Simulation summary

Task: estimate the AM05 result for orthorhombic PdPtGe2 (Pmc2_1).
Answer: electronic density of states at the Fermi level N(EF) 0.289 states/eV per atom